Simulation summary

## Ge2N4Si (I-42d, No. 122), neutral N vacancy (V_N), 28-atom cell, from the pure elements
MACE-MPA-0 (machine-learned potential) results
energy of formation: 2.51 eV

## galena (PbS), neutral S vacancy (V_S), 54-atom cell, S-rich
DFT-LDA results
energy of formation: 2.33 eV

## MoP (P3m1), neutral Mo vacancy, under +1.2% of biaxial strain in the (0001) plane, 36-atom cell, P-rich
AM05 results
remark: doubtful: it includes the strain energy of another functional's geometry
energy of formation: 1.10 eV

## BBe2F2KO3 (R32, No. 155), neutral Li interstitial (Li_i), 36-atom cell, from the pure elements
GGA-PBEsol results
energy of formation: 1.55 eV

## ruthenium silicide (Ru2Si) (Pnma, No. 62), neutral Ru-on-Si antisite defect (Ru_Si), 24-atom cell, Ru-rich
GGA-PBE results
remark: doubtful: it includes the strain energy of another functional's geometry
energy of formation: 0.88 eV

## W (Im-3m), neutral O interstitial, 32-atom cell, from the pure elements
GGA-PBE results
energy of formation: 0.89 eV

## TaNbCo4 (F-43m), neutral Co-on-Ta antisite, 24-atom cell, from the pure elements
SevenNet-l3i5 (machine-learned potential) results
energy of formation: 0.67 eV

## Hg8S3Se3Te2 (P3m1), neutral Hg vacancy (site 8 of 8), 48-atom cell, from the pure elements
PET-MAD-S 1.6 (machine-learned potential) results
energy of formation: 1.75 eV

## lead hafnium zirconium oxide (Pb2HfZrO6) (R3m, No. 160), neutral Hf-on-Pb antisite defect (Hf_Pb) (site 1 of 2), 30-atom cell, from the pure elements
SevenNet-l3i5+D3(BJ) (machine-learned potential) results
energy of formation: 0.01 eV

## β-NaS, neutral Na vacancy (V_Na) (site 2 of 2), 32-atom cell, S-rich
r²SCAN results
energy of formation: 0.66 eV

## AlAsGa3P3 (R3m, No. 160), neutral P vacancy (V_P) (site 2 of 3), 32-atom cell, from the pure elements
DFT-LDA results
remark: doubtful: it includes the strain energy of another functional's geometry
energy of formation: 3.25 eV

## spinel CdCr2S4 (Fd-3m, No. 227), neutral Cr-on-Cd antisite defect (Cr_Cd), 28-atom cell, from the pure elements
GGA-PBE results
energy of formation: 0.79 eV

## titanium oxide (TiO2) (P6222, No. 180), neutral native O interstitial (O_i), 27-atom cell, O-rich
MACE-MPA-0 (machine-learned potential) results
energy of formation: 0.89 eV

## WS2, neutral S vacancy in a sheet, 36-atom cell, W-rich
GGA-PBEsol results
energy of formation: 1.68 eV

## Cd3SeTe2 (P63mc, No. 186), neutral Cd vacancy (V_Cd) (next to 4 Te), 36-atom cell, from the pure elements
MACE-MPA-0 (machine-learned potential) results
energy of formation: 1.78 eV

## Ge7Si3 (R3m, No. 160), neutral Si vacancy (V_Si) (site 1 of 3), 30-atom cell, Ge-rich
GGA-PBE results
remark: doubtful: it includes the strain energy of another functional's geometry
energy of formation: 2.40 eV

## MAX-phase CGaTi2, neutral O interstitial (O_i), 32-atom cell, from the pure elements
SevenNet-0 (machine-learned potential) results
energy of formation: -2.61 eV

## cobalt nickel silicide (Co3NiSi8) (Pmmm, No. 47), neutral Si vacancy (V_Si) (next to 3 Co, 1 Ni and 6 Si), 24-atom cell, from the pure elements
SevenNet-0 (machine-learned potential) results
energy of formation: 1.13 eV

## YLaSb2Te2 (P4mm), neutral Sb vacancy, 24-atom cell, from the pure elements
GGA-PBEsol results
remark: doubtful
energy of formation: 1.28 eV

## Ca3I3P (I4132, No. 214), neutral Cu interstitial (Cu_i), 28-atom cell, from the pure elements
rVV10 results
remark: doubtful: it includes the strain energy of another functional's geometry
energy of formation: 2.15 eV

## zinc-blende SiGe (F-43m), neutral Si-on-Ge antisite, 54-atom cell, Ge-rich
r²SCAN results
remark: doubtful: it includes the strain energy of another functional's geometry
energy of formation: -0.05 eV

## barium platinum sulfide (BaPt2S3) (P41212, No. 92), neutral Pt vacancy (V_Pt), 24-atom cell, from the pure elements
SevenNet-l3i5+D3(BJ) (machine-learned potential) results
energy of formation: 1.54 eV

## Janus PtSSe (P3m1, No. 156), neutral native S interstitial (S_i), 27-atom cell, from the pure elements
PBE+D3(BJ) results
energy of formation: 2.63 eV

## β-Ge3N4 (P63/m, No. 176), neutral Ge vacancy (V_Ge), 28-atom cell, N-rich
GGA-PBE results
energy of formation: 8.77 eV

## CaF2-type CoSi2, neutral native Si interstitial (Si_i), 24-atom cell, Si-rich
GGA-PBE results
energy of formation: 2.11 eV

## HgSTeZn (P3m1, No. 156), neutral Hg vacancy (V_Hg), 36-atom cell, from the pure elements
GGA-PBE results
energy of formation: 1.83 eV

## tantalum niobium phosphide (TaNb2P3) (P-6m2, No. 187), neutral P vacancy (V_P) (next to 3 Nb and 3 Ta), 24-atom cell, from the pure elements
PET-OMat-S (machine-learned potential) results
energy of formation: 4.31 eV

## CsSb2Se4 (P-1, No. 2), neutral Se-on-Sb antisite defect (Se_Sb) (3-fold site), 28-atom cell, from the pure elements
GGA-PBEsol results
remark: doubtful
energy of formation: 1.34 eV

## yttrium aluminum indium nitride (Y3Al2InN6) (P31m, No. 157), neutral native N interstitial (N_i), 36-atom cell, from the pure elements
MACE-MPA-0 (machine-learned potential) results
energy of formation: 0.89 eV

## CuPt-ordered As2GaIn (R3m, No. 160), neutral As-on-In antisite defect (As_In), 28-atom cell, from the pure elements
GGA-PBEsol results
energy of formation: 1.55 eV

## indium gallium aluminum arsenide (InGa2AlAs4) (P3m1, No. 156), neutral As vacancy (V_As) (next to 1 Al and 3 Ga), 32-atom cell, from the pure elements
GGA-PBE results
remark: doubtful: it includes the strain energy of another functional's geometry
energy of formation: 2.79 eV

## Hf5ZrN6 (P-6m2), neutral Hf vacancy (site 3 of 3), 48-atom cell, from the pure elements
GGA-PBE results
remark: doubtful
energy of formation: 3.73 eV